α-aluminum(III) oxide, substitutional Ru on the Al site (Ru_{Al}), spin state with total moment 1 μB for defect charge 0 and 0 μB for defect charge -1; r2SCAN meta-GGA; mass-weighted atomic displacement between the relaxed 0 and -1 charge states 1.03 amu^½ Å; maximum atomic displacement between charge states 0 and -1 0.07 angstrom
cubic gallium monophosphide, interstitial H atom (H_{i}), lowest-energy configuration for each charge state; HSE06 hybrid DFT (remark: not checked against measurements); ε(+1/-1) − E_VBM at ΔV/V = -1.5% (hydrostatic) 1.272 eV; ε(+1/-1) − E_VBM at ΔV/V = +1.5% (hydrostatic) 1.349 eV; (+1/-1) transition level above the valence band maximum under +2% biaxial (001) in-plane strain, for the lowest-energy orientation 1.240 eV; (+1/-1) charge transition level above the VBM at -1% strain under uniaxial stress along [110], most favorable defect orientation 1.241 eV; (+1/-1) charge transition level above the VBM at +1% strain under uniaxial stress along [110], most favorable defect orientation 1.299 eV